First-principles data

compound	symmetry	system	experimental value	functional	remark	result
Re₂RuPtSi₂	Pmn2₁	(010) biaxial strain, ε = +1.6%	-	MACE-MPA-0 (machine-learned potential)	-	E$_{strain}$ 3.840 meV atom⁻¹; average of the two in-plane principal stresses (tension taken as positive) 2.639 GPa
SiO2	Cc	-	SiO2 (quartz, P3121): band gap = 9.0 eV (approximate)	HSE06@PBE	-	theoretical band gap 7.35 eV
In3GaTe2Se2	P3m1	-2% uniaxial strain along [1-100]	-	PBE+D3(BJ)	-	cell volume per atom 30.5 Å^3/atom
Pd1 Pt3 Se3 Te1	Pm	-	-	GGA-PBEsol	-	G$_{VRH}$ 17.74 GPa; isotropic Young's modulus in the Voigt–Reuss–Hill (VRH) scheme 50.36 GPa
ordered InSe$_{0.5}$S$_{0.5}$	P$\bar{3}$m1	-4.5% biaxial strain in the (0001) plane, other dimensions held	-	PET-OMAD-S+D3(BJ) (machine-learned potential)	without LO-TO splitting	highest phonon wavenumber at q = 0 (without LO–TO splitting) 321 cm^-1
intermetallic YScPb	I4/mmm	-	-	PET-OMat-S (machine-learned potential)	-	formation enthalpy -0.48 eV per atom
intermetallic Ta$_2$CuAl	Pmmm	-	-	revPBE	-	theoretical band gap 0.00 eV
PbGe$_9$ (lead germanide)	Imm2	-4.5% uniaxial strain along [100]	-	PBEsol+SOC	-	average DOS within approximately ±0.2 eV of the Fermi level 0.098 states/eV per atom